1. CoEuF6 [P-1, #2]: r²SCAN+U effective mass of electrons 48.00 mₑ
2. PuCl2F [R3m, #160]: r²SCAN+rVV10 effective mass of electrons 45.00 mₑ
3. CoLa2BaS5 [I4/mcm, #140]: r²SCAN effective mass of electrons 3.20 mₑ
4. UK2Rb3O6 [C2/m, #12]: r²SCAN effective mass of electrons 45.00 mₑ
5. NaV4O10 [P-1]: r²SCAN+U effective mass of electrons 7.70 mₑ
6. Na2UPuN4 [P2/m]: r²SCAN effective mass of electrons 8.10 mₑ
7. BiBa2F8 [Imm2, #44]: r²SCAN effective mass of electrons 29.00 mₑ
8. RhLa6Br10 [P-1, #2]: r²SCAN+rVV10 effective mass of electrons 9.70 mₑ
9. CuO2F2 [C2/m, #12]: r²SCAN+rVV10 effective mass of electrons 19.00 mₑ